Simulation summary

When an Al_Si center in SiSe2 [I-42d] is calculated with r2SCAN+rVV10 with HSE06 band edges (remark: further charges may be stable), the reorganisation energy λ for electron capture by a centre of charge 0 is 0.23 eV, the average phonon energy for electron capture in charge state 0 is 40 meV, the lower bound on the HR factor for electron capture at charge 0 is 5.7, the classical energy barrier to non-radiative electron capture by the defect in charge state 0 is 6.74 eV, the emission maximum assuming radiative electron capture by a center of charge 0 is 2.48 eV and the emission FWHM at 300 K for electron capture in charge state 0 is 0.28 eV.
When an Al_Zr center in ordered Hf0.75Zr0.25O2 [P-1] is calculated with r2SCAN with HSE06 band edges, the reorganisation energy λ for electron capture by a centre of charge 0 is 1.29 eV.
When Hf on Ta's site in LiTaF6 [R-3] is calculated with r2SCAN with HSE06 band edges (remark: further charges may be stable), the reorganisation energy λ for electron capture by a centre of charge 0 is 2.23 eV.
When a Pm_Hf center in Hf3SnO8 [P2] (Wyckoff position 1c at (0.5, 0.5, 0)) is calculated with r2SCAN with HSE06 band edges, the reorganisation energy λ for electron capture by a centre of charge 0 is 1.19 eV.
When interstitial Ba in BaTiO3 [Amm2] is calculated with r2SCAN with HSE06 band edges (remark: By its imaginary polar vibration the perfect crystal would distort at 0 K, and these numbers are for the undistorted form), the relaxation energy for hole capture in charge state +1 is 0.63 eV, the lower bound on the electron–phonon coupling strength (Huang–Rhys S) for hole capture at defect charge +1 is 10.6 and the classical barrier for nonradiative hole capture in charge state +1 is 3.26 eV.
We ran r2SCAN+rVV10 with HSE06 band edges on W on S's site in 3R-WS2 [R3m] (site 3a at 0 0 0.42) and found that its reorganisation energy λ for electron capture by a centre of charge +1 is 0.07 eV, its emission maximum assuming radiative electron capture by a center of charge +1 is 1.05 eV and its emission FWHM at 300 K for electron capture in charge state +1 is 0.14 eV.